First-principles data

[PBEsol ΔSCF on HSE06 geometries] nitrogen-containing SiO₂ on the ±(0001) surfaces of 4H-SiC, Si atom (bonded to 3 O at 1.61 to 1.63 Å and 1 Si at 2.46 Å; 1.5 Å from the defect's centre; 3.6 Å into the amorphous SiO2 from the interface at the C face (000-1) of 4H-SiC) at an O vacancy (charge 0; 2.3 Å into the amorphous SiO2 from the interface at the C face (000-1) of 4H-SiC) in a stack (remark: atoms' shifts narrowly missed their lab check; one small model of the interface; the frozen core made Si's shifts 12% too large in test molecules; includes this model's interface dipole): ΔBE(Si 2p) vs. the interior average of defect-free 4H-SiC = 1.58 eV, initial-state contribution to the Si 2p core-level shift relative to the mean line position inside defect-free 4H-SiC = 0.79 eV, Si 2p CLS, final-state part (ref. mean line inside defect-free 4H-SiC) = 0.79 eV